First-principles data

We ran HSE06 with spin–orbit coupling on electrons in the conduction band of Cu4S4Ti (I-42m) and found that its Seebeck coefficient (1e+18 cm⁻³ doping, 600 K) is -699 μV/K, its Seebeck coefficient (1e+19 cm⁻³ doping, 600 K) is -501 μV/K, its Seebeck coefficient (1e+20 cm⁻³ doping, 600 K) is -305 μV/K and its Seebeck coefficient (1e+21 cm⁻³ doping, 600 K) is -132 μV/K.

When CoSb2O6 (cobalt antimonate) (P-31m) is calculated with r²SCAN+U, the average frequency weighted by the Co partial VDOS is 170 cm^-1, the average frequency weighted by the Sb partial VDOS is 240 cm^-1 and the average frequency weighted by the O partial VDOS is 481 cm^-1.